Simulation summary

Compound & Case & Functional & Remark & Baseline mean ICOHP per surviving Mo–Mo back bond, prior to modification, surface Mo that goes on to bond 1 added Br [eV] & Average back-bond ICOHP to Mo after surface modification (unbroken bonds, surface Mo with 1 added Br) [eV] \\
\hline
Br adsorbed on clean Mo(100), coverage 5.1 nm⁻² & 0.79 nm² supercell & r2SCAN+rVV10 & from a provisional projection; r2SCAN+rVV10's magnetism here may be an artefact & -2.18 & -2.12 \\